First-principles data

1. α-cristobalite SiO2(101) with 4.9 single silanols per nm², surface O atom (bonded to Si, and to Al of the adsorbate; 0.3 Å below the adsorbate-free surface's top heavy atom) beside the adsorbed product of the step O-AlMe(OiPr)* + H2O → O-Al(OH)(OiPr)* + CH4 (earlier: AlMe2(OiPr) monomer binds at O-H and loses Me as CH4), coverage 0.61 per nm²: r2SCAN+rVV10 (remark: the product may have lower forms) O–Si bond length 1.59 angstrom, bond length between surface O and adsorbate Al 1.72 angstrom